First-principles data

ScTe (P4/nmm); r2SCAN+rVV10; imaginary part of the dielectric constant due to interband transitions at 0.5 eV 17; imaginary part of the dielectric constant due to interband transitions at 0.75 eV 21; imaginary part of the dielectric constant due to interband transitions at 1 eV 11; imaginary part of the dielectric constant due to interband transitions at 1.25 eV 7.1; imaginary part of the dielectric constant due to interband transitions at 1.5 eV 6.3; imaginary part of the dielectric constant due to interband transitions at 2 eV 3.9